compound; symmetry; system; functional; remark; quadrupole coupling eQVzz/h of ⁹¹Zr [MHz]
monoclinic O2Zr; P21/c; oxygen divacancy (VO–VO), charge -1, spin 1/2, on the O site with 4 Zr at a mean 2.21 Å and the O site with 4 Zr at a mean 2.21 Å, about Ci symmetry, nucleus: Zr with 7 O at 2.03 to 2.29 Å, 3.93 Å from the atom with the most spin, mean of 2 alike; PBEsol on HSE06 geometries; not checked against measurements; -24.3
monoclinic hafnium zirconium oxide HfZrO4; Pc; oxygen divacancy (VO–VO), polar orthorhombic phase, Hf and Zr in alternate (001) planes, charge -1, spin 1/2, on the O site with 2 Hf and 2 Zr at a mean 2.19 Å and the O site with 2 Hf and 2 Zr at a mean 2.19 Å, about C1 symmetry, nucleus: Zr with 6 O at 2.09 to 2.33 Å, 3.44 Å from the atom with the most spin; DD-PBE0 on HSE06 geometries; "not checked against measurements; this charge is never the stable one"; -21.3